First-principles data

| Crystal | System | Functional | Remark | Free-surface segregation energy from a substitutional site in bulk W (negative if bound) (solute at its most stable site on either fracture surface) [eV] |
|---|---|---|---|---|
| F at the Σ19 (116)[1$\bar{1}$0] symmetric tilt grain boundary in bcc W | one segregated atom for every 0.62 nm² of boundary | r2SCAN meta-GGA | not checked against measurements; the host has moments that may be an artifact | -7.25 |